First-principles data

Task: estimate the HSEsol result for a (1 0 0)-oriented surface of Sc2GeTe4 [I-4m2, tetragonal] (8.7 Å thick).
Answer: calculated Eg 1.15 eV

Task: estimate the DFT-LDA result for a (0 1 0)-oriented surface of SrSn5 [Immm, orthorhombic] (13.9 Å thick).
Answer: calculated Eg 0.00 eV

Q: What does HSE12 give for the (100) surface of MgCd2SSe2 [Imm2] (12.6 Å film)?
A: The calculated Eg is 3.02 eV.

Task: estimate the HSE06 hybrid DFT result for a (10-10)-oriented surface of ZrTa2 [P63/mmc, hexagonal] (9.6 Å thick).
Answer: calculated Eg 0.00 eV

Task: estimate the HISS result for Cu3Au-type MnNi3.
Answer: calculated Eg 0.00 eV
When it is measured, the band gap is 0 eV (ordered fcc, metallic, no gap).

Task: estimate the HSE06 hybrid DFT result for a (1 0 0)-oriented surface of LaHfNbN3 [P21/m, monoclinic] (16.7 Å thick).
Answer: calculated Eg 0.00 eV

Q: What does WC give for a (1 1 0)-oriented surface of NbIrCuAl [F-43m, cubic] (8.7 Å thick)?
A: The calculated Eg is 0.00 eV.

Task: estimate the HISS result for a (1 0 0)-oriented surface of HfPd4In3 [I4/mmm, tetragonal] (11.6 Å thick).
Answer: calculated Eg 0.00 eV

Task: estimate the HSE06 hybrid DFT result for ordered Cs0.5K0.5CdSb [P-3m1, trigonal].
Answer: calculated Eg 0.69 eV

Q: What does HSE12s give for a (11-20)-oriented surface of TaVB4 [P6/mmm, hexagonal] (6.1 Å thick)?
A: The calculated Eg is 0.00 eV.

Q: What does HSE06 hybrid DFT give for the (11-20) surface of CaAu2Al [R-3m] (6.7 Å film)?
A: The calculated Eg is 0.00 eV.

Q: What does HSE06 hybrid DFT give for a (110) film of ScPtGaAl (about 12 Å thick (on the ordered crystal's own axes), with Zr for the outermost Sc)?
A: The calculated Eg is 0.00 eV.

Task: estimate the HSEsol result for a (0 0 1)-oriented surface of PtGeSb [P21/c, monoclinic] (11.7 Å thick).
Answer: calculated Eg 0.00 eV

Q: What does HSE12 give for MoRh4 [I4/m, tetragonal]?
A: The calculated Eg is 0.00 eV.

Task: estimate the SG4 result for TaGaOCl4 [P1, triclinic].
Answer: calculated Eg 1.83 eV

Task: estimate the r²SCAN-L result for CsNaHgF6 [P312] (remark: doubtful: the cells may differ in a second way, such as a distortion that only some of them made, so their differences needn't come from the stated change).
Answer: calculated Eg 0.00 eV